First-principles data

At the r2SCAN+rVV10 level, rhombohedral ordered BiSb$_{0.5}$As$_{0.5}$ (space group R3m, No. 160) (remark: metallic, and in good metals electrons carry most of the heat) shows a bulk-to-shear modulus ratio of 2.47, a longitudinal elastic wave velocity (v$_l$) of 2.46 km/s, a v$_t$ of 1.26 km/s, an average sound velocity of 1.41 km/s, a Debye temperature (Θ$_D$) of 133 K and a glass limit of κ$_{lat}$ of 0.28 W m⁻¹ K⁻¹.